Computed values

- scheelite-type YAsO4 (I41/a): HSE calculated minimum direct band gap 6.223 eV